Simulation summary

- AlTa2, slab model of the (101) surface, thickness of about 10 Å, with substitution of the outermost Al by B: DFT-PBEsol mean nearest-neighbour distance 2.416 Å, distance between the outermost atomic planes 8.028 Å, dNN between a substituted site and the rest of the film 2.256 Å
- rhombohedral Pt2V3Nb3 in R32, No. 155, (10-10) slab, 4.0 Å thick film: DFT-r2SCAN mean nearest-neighbour distance 2.433 Å, film thickness (nucleus to nucleus) 3.067 Å, shortest interatomic contact 2.255 Å
- orthorhombic Pd2Mg in Pnma, No. 62, (001) slab, 8.1 Å thick film: DFT-r2SCAN mean nearest-neighbour distance 2.635 Å, film thickness (nucleus to nucleus) 6.576 Å, shortest interatomic contact 2.554 Å
- CdPd, slab model of the (110) surface, thickness of about 11 Å, with substitution of the outermost Cd by Hg: DFT-PBEsol mean nearest-neighbour distance 2.773 Å, distance between the outermost atomic planes 8.816 Å, dNN between a substituted site and the rest of the film 2.824 Å
- orthorhombic cesium calcium tribromide in Cmcm, No. 63, (100) slab, 4.3 Å thick film: DFT-HSE06 mean nearest-neighbour distance 2.936 Å, film thickness (nucleus to nucleus) 3.734 Å, shortest interatomic contact 2.704 Å
- Ba3Si2As4 in C2/c, (001) surface, 9.7 Å film: DFT-HSE06 mean nearest-neighbour distance 2.647 Å, film thickness (nucleus to nucleus) 6.793 Å, shortest interatomic contact 2.278 Å
- trigonal Pb2K2Ge2O7 in P-3, No. 147, (10-10) slab, 10.0 Å thick film: DFT-HSE06 mean nearest-neighbour distance 1.951 Å, film thickness (nucleus to nucleus) 8.196 Å, shortest interatomic contact 1.686 Å
- monoclinic Sn2InAu8 in C2/m, No. 12, (100) slab, 14.7 Å thick film: DFT-PBEsol mean nearest-neighbour distance 2.847 Å, film thickness (nucleus to nucleus) 13.62 Å, shortest interatomic contact 2.781 Å
- orthorhombic Nb2ZrC3 in Immm, No. 71, (010) slab, 4.5 Å thick film: DFT-r2SCAN mean nearest-neighbour distance 2.149 Å, film thickness (nucleus to nucleus) 2.401 Å, shortest interatomic contact 2.097 Å
- monoclinic AuCsTe2Se in C2/c, No. 15, (100) slab, 9.7 Å thick film: DFT-HSE06 mean nearest-neighbour distance 2.802 Å, film thickness (nucleus to nucleus) 8.243 Å, shortest interatomic contact 2.575 Å
- tetragonal InPt2Hf2Sb in I-42d, No. 122, (110) slab, 8.9 Å thick film: DFT-r2SCAN mean nearest-neighbour distance 2.683 Å, film thickness (nucleus to nucleus) 7.151 Å, shortest interatomic contact 2.617 Å
- Ca3Ni2Sn4 in C2/m, (010) surface, 6.8 Å film: DFT-r2SCAN mean nearest-neighbour distance 2.711 Å, film thickness (nucleus to nucleus) 5.153 Å, shortest interatomic contact 2.418 Å
- monoclinic ReMoS4 in Pm, No. 6, 2D sheet, 1-layer: r2SCAN+D3(BJ) mean nearest-neighbour distance 2.372 Å, distance between the outermost atomic planes 3.208 Å, lattice parameter along the a axis 3.099 Å, unit-cell edge length b 11.34 Å
- Sr3Mg2Zn7 in C2/m, (100) surface, 14.0 Å film: DFT-r2SCAN mean nearest-neighbour distance 2.839 Å, film thickness (nucleus to nucleus) 12.76 Å, shortest interatomic contact 2.607 Å
- Fe2Co3, (0001) film, about 10 Å thick ({111} on the underlying cubic axes), with Ni for the outermost Fe: DFT-PBEsol mean nearest-neighbour distance 2.431 Å, distance between the outermost atomic planes 7.935 Å, dNN between a substituted site and the rest of the film 2.426 Å
- tetragonal rubidium copper trichloride in I4/mmm, No. 139, (100) slab, 13.6 Å thick film: DFT-r2SCAN mean nearest-neighbour distance 2.451 Å, film thickness (nucleus to nucleus) 13.42 Å, shortest interatomic contact 2.156 Å